First-principles data

Task: estimate the MACE-MPA-0 (machine-learned potential) result for copper on the platinum site (Cu(Pt)) (12-fold site) in CoPt2 (P-62m) (1/18 substitution).
Answer: energy of substitution 0.06 eV

Task: estimate the r2SCAN+D3(BJ) result for AlSe (P63mc).
Answer: unit-cell edge length a 3.742 Å and unit-cell parameter c 32.86 Å

Task: estimate the r²SCAN result for a 2D sheet of Zr2TiPdTe8 (Pm) (1L nanosheet) (remark: doubtful: it includes the strain energy of another functional's geometry).
Answer: formation energy -0.76 eV atom⁻¹

Q: What does DFT-LDA give for neutral antisite aluminum on the antimony sublattice (Al(Sb)) (site 2 of 3) in In2Al4As3Sb3 (P3m1) (periodic cell with 48 atoms) (remark: doubtful)?
A: The net spin magnetisation per cell is 0.198 μ_B and the maximum atom-resolved spin moment is 0.010 μ_B.

Task: estimate the PBE0 result for nickel on the gallium site (Ni(Ga)) in chalcopyrite CuGaSe2 (1/10 substitution) (remark: doubtful: differences from other cells or methods may come from unequal k-meshes, smearings or other settings).
Answer: net spin magnetisation per cell 3 μ_B

Task: estimate the GGA-PBEsol result for neutral antisite chromium on the lithium sublattice (Cr(Li)) (site 2 of 2) in Li5CrCl8 (Cmmm) (28 atoms per supercell, pure elements as reference).
Answer: ΔEf 3.43 eV

Task: estimate the MS2 result for a neutral K-on-Rb antisite defect in ordered Rb$_{0.5}$K$_{0.5}$MgBi (P4mm) (vs. pure elements, 24 atoms/cell) (remark: doubtful: it includes the strain energy of another functional's geometry).
Answer: ΔEf -0.01 eV

Q: What does HSE06+D3(BJ) give for arsenic on the selenium site (As(Se)) (site 3 of 5) in Mo3VSe7Te (Cm) (1/28 substitution)?
A: The near-Fermi-level density of states (DOS, window half-width ≈ 0.4 eV) is 0.269 states/eV per atom.

Task: estimate the r2SCAN+rVV10 result for the neutral nitrogen vacancy (Vac(N)) in TiV2N (P4/nmm) (32 atoms per supercell, pure elements as reference).
Answer: ΔEf 4.13 eV

Q: What does GGA-PBEsol give for ZrPdAg (I4mm)?
A: The volume is 17.5 Å³ per atom.

Task: estimate the TASK result for the (001) surface plane of beta-ZnMoO4 (9.7 Å slab).
Answer: theoretical band-gap energy 3.97 eV
Experimentally, bulk ZnMoO4 (wolframite, P2/c) has a band gap of 3.22 eV.

Q: What does r2SCAN+rVV10 give for ordered W0.5Mo0.5STe (Pm)?
A: The unit-cell edge length a is 5.770 Å, the cell length b is 3.348 Å and the unit-cell parameter c is 13.70 Å.

Task: estimate the r²SCAN result for ZrTa5Mo6 (C2/m).
Answer: near-Fermi-level density of states (DOS, window half-width ≈ 0.4 eV) 0.906 states/eV per atom

Task: estimate the B1WC result for Ga4Al2P3Sb3 (Pm).
Answer: theoretical widest band gap in the vicinity of the Fermi level 0.541 eV and theoretical energy gap between occupied and unoccupied states 0.541 eV

Task: estimate the PBEsol+D3(BJ) result for a neutral Li-on-Se antisite in RbLiSe (P4/nmm) (24-atom cell).
Answer: net spin magnetisation per cell 1 μ_B and maximum atom-resolved spin moment 0.109 μ_B

Task: estimate the GGA-PBEsol result for the (010) surface of Mg2RhNiSb2 (Ibam) (18.6 Å film).
Answer: near-Fermi-level density of states (DOS, window half-width ≈ 0.2 eV) 0.629 states/eV per atom

Task: estimate the N12 result for a neutral Pd vacancy (10-fold site) in Pd6Sn2P (P31m) (27-atom cell, from the pure elements) (remark: doubtful: it includes the strain energy of another functional's geometry).
Answer: ΔEf 1.80 eV

Task: estimate the PET-OMat-S (machine-learned potential) result for LaNiRhSn2 (P4/nmm).
Answer: volume 21.2 Å³ per atom

Q: What does r²SCAN give for the (010) surface plane of YbBr2 (Pnnm) (16.9 Å slab) (remark: 4f levels left out)?
A: The electron affinity χ is 2.57 eV.

Q: What does HSE give for the (010) surface of SnHg3Se4 (Pmn21) (15.0 Å film)?
A: The theoretical band-gap energy is 1.39 eV.

Task: estimate the r²SCAN result for the (010) surface plane of ordered Hg0.5Zn0.5S (Pna21) (7.9 Å slab).
Answer: IP 6.20 eV

Q: What does r²SCAN give for a neutral Ge interstitial in Ge6Si5C3 (Cm) (28-atom cell)?
A: The largest displacement of a host atom is 1.157 Å.

Q: What does PET-OMat-S (machine-learned potential) give for TaNb2WMo4 (P2/m)?
A: The formation energy is -0.07 eV atom⁻¹.

Q: What does MS-B86bl give for Cr2PdTe6 (P-31m)?
A: The near-Fermi-level density of states (DOS, window half-width ≈ 0.2 eV) is 0.379 states/eV per atom, the spin polarization ratio near the Fermi energy is 15.96 % and the maximum atom-resolved spin moment is 2.974 μ_B.